DFT results

1. Au2InO4 in I41/a: GGA-PBEsol volume 12 Å³ per atom
2. trigonal GaAl$_3$SbAs$_3$ in P3m1: HSE06 hybrid DFT volume 24 Å³ per atom